{"compound": "LaRhGe2", "space_group": "Cmcm", "method": "PET-MAD-S 1.6 (machine-learned potential)", "formation energy per atom [eV/atom]": -0.93}
{"compound": "monoclinic Mg2PdAu8", "space_group": "C2/m, no. 12", "method": "mBEEF", "remark": "doubtful: it includes the strain energy of another functional's geometry", "formation energy per atom [eV/atom]": -0.41}
{"compound": "orthorhombic ScMo2Al2In2", "space_group": "Imm2, no. 44", "method": "DFT-HSE06", "formation energy per atom [eV/atom]": -0.15}
{"compound": "tetragonal Sr2Pt4Si3", "space_group": "I-4m2, no. 119", "method": "r²SCAN+D3(BJ)-ATM", "remark": "doubtful: it includes the strain energy of another functional's geometry", "formation energy per atom [eV/atom]": -0.94}